Task: estimate the rev-vdW-DF2//r2SCAN+rVV10 result for the reaction H(g) → H(surface) on initially bare β-Si3N4(10-10), after adsorbing 13.6 H per nm² (1.32 nm² cell) (remark: not checked against measurements; a rebuilt layer, which a real surface needn't reach).
Answer: mean differential reaction energy over the range from zero to this coverage -3.31 eV

Q: What does transition-state theory with Eckart tunneling on PBE0-D3(BJ)//ωB97X-D3(BJ) give for the gas-phase protolysis Mo((CH3)3CN)2(N(CH3)2)2 + CH3CH(CH3)OH → Mo(CH3CH(CH3)O)((CH3)3CN)2(N(CH3)2) + HN(CH3)2 (remark: the same calculation in ωB97M-V missed its lab check on rates)?
A: The log10 of the high-pressure-limit rate constant (cm³ molecule⁻¹ s⁻¹) at 100 °C is -18.5, the log10 of the high-pressure-limit rate constant (cm³ molecule⁻¹ s⁻¹) at 200 °C is -18.3, the log10 of the high-pressure-limit rate constant (cm³ molecule⁻¹ s⁻¹) at 300 °C is -18.1 and the log10 of the high-pressure-limit rate constant (cm³ molecule⁻¹ s⁻¹) at 400 °C is -18.0.

Task: estimate the r²SCAN result for N diffusion along the Σ11 (332)[1-10] symmetric tilt grain boundary in bcc Mo (remark: this method missed its lab check).
Answer: segregation energy relative to the most stable site in bulk Mo (negative = favourable) -2.26 eV

Task: estimate the RPBE ΔSCF on r2SCAN+rVV10 geometries result for an S atom (in FS; bonded to F, and to 4 Ta of the surface) of reacted SF6 (split into FS (on Ta) and 5 × F (on Ta)) on clean Ta(110) surface (adsorbed at a surface density of 0.81 × 10¹⁴ per cm²) (remark: not checked against measurements; other products may be lower).
Answer: work-function-corrected S 2p3/2 binding energy shift vs. S with 6 bonded F neighbours in SF₆ vapour (Φ of the adsorbate-free surface added) -11.70 eV

Q: What does G0W0@ωB97X-D3(BJ)//ωB97X-D3(BJ) give for gaseous Mo(NtBu)H2 (name: (tert-butylimido)dihydridomolybdenum) (remark: not checked against measurements)?
A: The vertical ionization energy from occupied level 13 (counted from the HOMO, degenerate levels as one) is 15.6 eV, the vertical ionization energy from occupied level 14 (counted from the HOMO, degenerate levels as one) is 15.9 eV, the vertical ionization energy from occupied level 15 (counted from the HOMO, degenerate levels as one) is 18.1 eV, the vertical ionization energy from occupied level 16 (counted from the HOMO, degenerate levels as one) is 22.7 eV, the vertical ionization energy from occupied level 17 (counted from the HOMO, degenerate levels as one) is 23.3 eV and the vertical ionization energy from occupied level 18 (counted from the HOMO, degenerate levels as one) is 27.1 eV.

Task: estimate the rev-vdW-DF2 on r2SCAN+rVV10 geometries result for the reaction Zn-O + H2 → Zn-H + H-O of one molecule with one Zn-O bond in ZnSnO₃ in non-crystalline form (averaged over 3 representative bonds) (remark: the same calculation in r2SCAN+rVV10 missed its lab check on reaction energies; a learned potential made the glass; the search is unsure in glasses with a metal; reducing the cations instead may be far more favourable; at some sites the attacked bond doesn't fully break; at some sites the energy may include a settling of the glass).
Answer: overall reaction energy from the free gas molecule and guest-free glass to the product (negative if downhill) 1.22 eV

Task: estimate the rev-vdW-DF2//r2SCAN+rVV10 result for the reaction SiH3* → SiH2* + H* (further dissociation; following SiH3(NiPr2) → SiH3* + NiPr2*; the grafted Si is bonded to one Ge of the surface) on bare Ge(100), with buckled dimers (p(2×2)) (1.28 nm² cell) (remark: not checked against measurements; a state may be no true minimum).
Answer: ΔE_rxn 0.63 eV

Task: estimate the r2SCAN + T-matrix and Boltzmann transport result for substitutional gold on the gallium site (Au_Ga) in ZB gallium(III) arsenide (charge state 0, 2 unpaired spins, defect concentration 1e20 cm⁻³) (remark: this method missed its lab check; leaves out scattering by the defect's spin or reorientation; rough, as its electronic state depends on the k-points; sensitive to a small gap between the defect's levels).
Answer: relative lowering of the 300 K lattice thermal conductivity 60 % and increase in thermal resistivity at 300 K 36 m K/kW

Task: estimate the r²SCAN result for an O atom (bonded to 3 Ga; 3.58 Å from the defect) at an O vacancy holding one H (charge -1; as H on metal; the missing O was bonded to 1 In and 2 Ga; nearest metals Ga at 1.7 Å, In at 1.9 Å, Ga at 2.1 Å, Ga at 3.1 Å and Ga at 3.6 Å) in non-crystalline In-Ga oxide of metal composition In:Ga = 1:5 (remark: not checked against measurements; a learned potential made the glass; metals trap two of the electrons, and in HSE06 such forms are almost never as stable as charge +1; without the cell's charged background, about 0.2 eV higher per unit of positive charge; with the core hole its sign may differ).
Answer: O 1s binding energy shift without final-state effects, relative to the O average in the defect-free film 0.54 eV and initial-state ΔBE(O 1s) vs. the same atom without the defect -0.09 eV

Task: estimate the r2SCAN on HSE06 geometries result for a molybdenum interstitial (Moᵢ) in 4H-silicon carbide (space group P6₃mc) (4H polytype, charge +1, spin 1/2, about C3v symmetry, nucleus: Si with 4 C at 1.83 to 1.88 Å, 3.99 Å from the atom with the most spin, mean of 3 alike).
Answer: spin density integrated over the atom's Voronoi cell 0.005 electrons

Task: estimate the TASK on r2SCAN geometries result for α-Ga2O3 (R-3c) with Ti on 3.12% of the Ga sites (1.3×10²¹ cm⁻³) (periodic array of neutral dopants, at the undoped r2SCAN lattice, site symmetry 1, no spin-orbit coupling) (remark: not checked against measurements; another form is close in energy, and other methods may prefer it).
Answer: E − E_VBM of the second-lowest majority-spin Ti d level in the conduction band, band average 7.39 eV, bottom of the second-lowest majority-spin Ti d level in the conduction band above the valence band edge 7.04 eV, top of the second-lowest majority-spin Ti d level in the conduction band above the valence band edge 7.82 eV, filling of the second-lowest majority-spin Ti d level in the conduction band 0.0 % and fraction on the titanium atom of the second-lowest majority-spin Ti d level in the conduction band 53 %

Q: What does ωB97M-V//ωB97X-D3(BJ) give for gaseous MoH4Cl?
A: The spin multiplicity of the ground state is 2.

Q: What does transition-state theory on PBEsol with r2SCAN+rVV10's prefactor give for a single adatom of Sb at a step of type A (square microfacet) on Ag(111) (remark: the same calculation in r2SCAN+rVV10 missed its lab check on barriers)?
A: The single-path rate of adatom descent at the step via the hopping mechanism at 25 °C is 6.1 s⁻¹, the single-path rate of adatom descent at the step via the hopping mechanism at 100 °C is 1200 s⁻¹, the single-path rate of adatom descent at the step via the hopping mechanism at 250 °C is 480000 s⁻¹ and the single-path rate of adatom descent at the step via the hopping mechanism at 400 °C is 1.3e+07 s⁻¹.

Q: What does r²SCAN give for C at the Σ5 (310)[001] symmetric tilt grain boundary in fcc Au (one solute atom per 0.54 nm²) (remark: only its sign was checked against measurements; may depend strongly on the coverage)?
A: The solute-induced change in the work of separation per solute atom in the Rice-Wang model, lowest-energy site on either fracture surface (negative = embrittling) is -0.46 eV and the change in work of separation per area, solute in the most favourable surface site on either side of the fracture is -0.14 J/m2.

Task: estimate the r²SCAN result for an O atom (bonded to 2 Ga and 1 Zn; 3.39 Å from the defect) at an O vacancy holding one H (charge +1; as H on metal; the missing O was bonded to 2 Ga and 1 Zn; nearest metals Ga at 1.8 Å, Ga at 2.2 Å, Zn at 2.4 Å, Ga at 2.9 Å and Ga at 3.1 Å) in non-crystalline Ga-Zn oxide of metal composition Ga:Zn = 5:1 (remark: such values missed their lab check; a learned potential made the glass).
Answer: ¹⁷O quadrupolar coupling constant C_Q 5.87 MHz and asymmetry parameter η of the electric field gradient tensor 0.26

Q: What does optB86b-vdW on r2SCAN geometries give for vacancy-mediated migration of zinc in cubic trinickel silicide (space group Pm3̄m) (substitutional on the Ni site, paired with a Ni vacancy, chemical potentials limited by the elemental phases or spontaneous vacancy formation, competing compounds neglected) (remark: the same calculation in r2SCAN missed its lab check; an upper bound; diffusion in real samples may be far faster)?
A: The activation energy of diffusion with equilibrium vacancies, Ni-rich is 2.39 eV and the activation energy of diffusion with equilibrium vacancies, Si-rich is 1.79 eV.

Task: estimate the r2SCAN+rVV10 with HSE06 band edges result for substitutional bismuth on the arsenic site (Bi_As) in cubic ordered AlSb₀.₇₅As₀.₂₅ (space group P4̄3m) (ordered alloy, chemical potentials referenced to the elemental phases) (remark: not checked against measurements).
Answer: defect formation energy E^f for a mid-gap Fermi level 1.09 eV and lowest-formation-energy charge state at midgap 0.00 e

Task: estimate the LAK on r2SCAN geometries result for InAs (F-43m) with Sn on 1.56% of the As sites (2.8×10²⁰ cm⁻³) (periodic array of neutral dopants, at the undoped r2SCAN+rVV10 lattice, no spin-orbit coupling) (remark: not checked against measurements; its carriers are neither clearly free nor bound).
Answer: relative valence-band velocity after folding correction, at a hole filling of one per dopant 0.81, spectral weight kept by the valence band after unfolding, at the nominal EF for one hole per dopant 53 %, Sn site projection of the valence band at the Fermi level of one hole per dopant 16 % and valence-band projection onto the replaced host atom prior to doping, at the Fermi level of one hole per dopant 1.1 %

Q: What does HSE06 give for substitutional gold on the zirconium site (Au_Zr) in monoclinic zirconium dioxide (space group P2₁/c) (spin-polarized, total moment 1 μB at charge state 0 and 0 μB at charge state -1) (remark: one charge is never the lowest (negative U); the host also self-traps holes; such energies were too low in their lab check)?
A: The vertical photoionization energy for hole emission from charge state 0 is 2.60 eV.

Q: What does DD-RSH-CAM give for a phosphorus interstitial (Pᵢ) in tetragonal ordered AlSb₀.₅As₀.₅ (space group P4̄m2) (ordered alloy) (remark: a lower state may be missing; spin-orbit coupling matters here, and is left out; this method missed its lab check)?
A: The (+/0) donor level above the valence band is 0.50 eV, the donor ionization energy (+/0) is 0.92 eV, the acceptor ionization energy (0/−) is 0.77 eV and the (0/−) acceptor level below the conduction band is 0.66 eV.

Q: What does RPBE//rev-vdW-DF2 give for bond scission in Ta(CH₃)₃Cl₂* yielding Ta(CH₂)(CH₃)₂Cl₂* + H* on Al-terminated Al₃Ta(110) after adsorption of an additional 17.2 Al atoms nm⁻² (supercell area of 1.4 nm²) (remark: the barrier may be too high, as the path starts above the reactants' lowest state; a lower path, on which other bonds change too, may exist)?
A: The energy of the activated complex relative to the reactant in the gas phase is 2.26 eV.

Task: estimate the result of a mean-field microkinetic model on r2SCAN+rVV10//rev-vdW-DF2 (worse than guessing on published processes) for Rh thermal ALD on Rh(211) with an (EtCp)Rh(cod)–NH₃ pulse sequence (doses: 10 Pa for 2 s then 100 Pa for 10 s, with 5 s purges, cod: 1,5-cyclooctadiene) (remark: this model missed its lab check; every site acts as a step edge in the model; the precursor already loosens a ligand as it lands; the model has no sink for the precursor's carbon, so any that stays limits growth; the slab's lower magnetic state isn't used; no growth of Rh, with solid C favoured; that may be false, as this functional puts deposition too far uphill).
Answer: net Rh atom uptake per ALD cycle at 100 °C 0.00 atoms/nm², net Rh atom uptake per ALD cycle at 200 °C 0.00 atoms/nm² and net Rh atom uptake per ALD cycle at 300 °C 0.00 atoms/nm²

Q: What does HSE06 give for the silicon-vacancy pair (Si_Al–Vac_O) in θ-aluminum oxide (charge 0, spin 1/2, on the Al site with 4 O at a mean 1.77 Å and the O site with 3 Al at a mean 1.79 Å, about C1 symmetry, nucleus: O with 1 Si at 1.75 Å and 3 Al at 1.94 to 2.10 Å, 4.46 Å from the atom with the most spin)?
A: The ¹⁷O hyperfine coupling (Axx + Ayy + Azz)/3 is -49.1 MHz, the anisotropic ¹⁷O hyperfine coupling constant b (A∥ = a + 2b) is -5.21 MHz, the ¹⁷O CQ is -2.80 MHz, the ηQ is 0.30, the spin density integrated over the atom's Voronoi cell is 0.036 electrons and the s contribution to the site's PAW-sphere spin magnetisation is 0.005 electrons.

Task: estimate the PBEsol result for a free-standing (111) slab, 1.13 nm thick, of cubic platinum (space group Fm3̄m) (5 atomic layers thick, top surface covered by an ordered chlorine overlayer at 7.5 atoms nm⁻²).
Answer: relaxed interlayer distance between layers 1 and 2 from the top 2.269 angstrom, relaxed interlayer distance between layers 2 and 3 from the top 2.245 angstrom and relaxed interlayer distance between layers 3 and 4 from the top 2.246 angstrom